Computed values

[r²SCAN+rVV10] Zr (0001) on AgCu2PS4 (010): shortest distance across = 2.45 Å, interface dipole = -0.626 eV
[r²SCAN+rVV10] InGaAs2 (112) [zincblende (110)] on CaO2 (001): work of separation = 0.611 J/m², shortest distance across = 1.70 Å, interface dipole = -0.240 eV
[r²SCAN with HSE06 band edges] CoSi/ZnTe (001) Schottky contact (remark: this method failed a lab check: a barrier's change between two contacts on one III–V crystal; this method failed a lab check: a barrier's change between two nitrides or other such compounds on Si or Ge): electron barrier = 1.08 eV, hole barrier = 0.876 eV
[r²SCAN+rVV10] SrAg5 (11-21) on Ti2O3 (01-12): work of separation = 1.25 J/m², shortest distance across = 2.51 Å, contact potential = 0.654 eV